First-principles data

crystal & system & theory & calculated bandgap [eV] & lab value \\
\hline
lithium fluoride & at 15 GPa & DFT-PBE & 10.33 & LiF (Fm-3m) at ambient pressure: band gap 14.0 eV (approximate value) \\